DFT results

Task: estimate the HSE06 + Boltzmann transport with a constant mean free path result for Mg3Pt intermetallic (P63cm) (crystal structure from r2SCAN) (remark: the same calculation in r2SCAN missed its lab check; may not be converged).
Answer: apparent carrier density from the size of the mean Hall coefficient at 295 K 12.9 ×10²² cm⁻³ and Hall mobility at 295 K per nm of mean free path 0.350 cm²/(V s)